Computed values

compound  space group  system  method  remark  ⁹¹Zr dipolar hyperfine term T (A∥ = a_iso + 2T) [MHz]
monoclinic ZrO2  -  native Zr interstitial, charge +3, spin 1/2, about C1 symmetry, nucleus: Zr with 7 O at 2.03 to 2.38 Å and 1 Zr at 2.57 Å, part of the defect and with the most spin  r2SCAN on HSE06 geometries  hardly checked against measurements for such a metal; the orbital term is left out, and may be large; the isotropic part lacks core polarization; in a test radical the isotropic part was over 25% off the all-electron value  -17.1
HfZrO4  Pc  Ti on the Hf site, polar orthorhombic phase, Hf and Zr in alternate (001) planes, charge -2, spin 1, about C1 symmetry, nucleus: Zr with 7 O at 2.05 to 2.34 Å, 3.38 Å from the atom with the most spin  DD-PBE0 on HSE06 geometries  hardly checked against measurements for such a metal; the isotropic part lacks core polarization  -0.23